Computed values

Task: estimate the RPBE result for MeOH adsorbed on bare C54-TiSi2(001) (coverage 0.64 per nm², intact) (remark: the thin slab distorts; the surface is metastable, as it has a lower form).
Answer: shortest O-Ti bond length between adsorbate and surface 2.25 Å

Task: estimate the rev-vdW-DF2 result for SiMe3(OMe) adsorbed on bare TiN(100) (coverage 0.86 per nm², intact).
Answer: shortest O-Ti bond length between adsorbate and surface 2.40 Å

Q: What does r2SCAN+rVV10 give for the HCOOH/anatase TiO2(101) adsorption system with a bare substrate (coverage 0.86 per nm², intact)?
A: The shortest O-Ti bond length between adsorbate and surface is 2.12 Å, the shortest hydrogen bond (O-H···O), adsorbate H to acceptor is 1.51 Å, the largest change in oxygen-hydrogen bond length on adsorption is 0.059 Å, the largest change in carbon-oxygen bond length on adsorption is -0.056 Å and the largest change in carbon-hydrogen bond length on adsorption is -0.002 Å.

Q: What does rev-vdW-DF2 give for methyl alcohol adsorbed on an uncovered titanium (0001) surface (coverage 0.84 per nm², intact) (remark: the program warned about an electronic state; at best metastable, as a reacted form is lower in r2SCAN+rVV10)?
A: The shortest O-Ti bond length between adsorbate and surface is 2.29 Å.

Task: estimate the rev-vdW-DF2 result for SiCl3OCH(CH3)2 on the mixed silicon/titanium-terminated Ti5Si3 (0001) surface (remark: the program warned about an electronic state; some starts fell apart, so it may be short-lived).
Answer: minimum adsorbate–surface O–Ti distance 2.19 Å, minimum adsorbate–surface Si–Ti distance 2.74 Å, minimum adsorbate–surface Cl–Ti distance 2.39 Å, C-C bond length of the adsorbed species 1.51 Å, r(C–O) within the adsorbate 1.49 Å and r(O–Si) within the adsorbate 1.70 Å